1. rhombohedral BiBr6Yb (space group R3, no. 146): r²SCAN+rVV10 VB1–VB2 splitting in the spin channel of the VBM 0.00 eV
2. orthorhombic O6PuRbSb (space group Imma, no. 74): r²SCAN VB1–VB2 splitting in the spin channel of the VBM 0.60 eV